- Ag1 In5 Se8 [P-42m]: r2SCAN+rVV10 average sound velocity v_m 1.83 km/s, maximum speed of sound in any direction 3.59 km/s, lowest elastic wave velocity along any direction 1.15 km/s, polycrystalline acoustic impedance 17.3 MRayl, Cahill's glass limit of the phonon thermal conductivity at room temperature 0.38 W/(m K)